| formula | space group | functional | remark | maximum zone-center phonon frequency (no LO-TO splitting) [cm⁻¹] |
|---|---|---|---|---|
| TlScTe2 | R-3m | PBEsol | without LO-TO splitting | 236 |
| In3P2As | #21 | GFN1-xTB (tight binding) | without LO-TO splitting | 337 |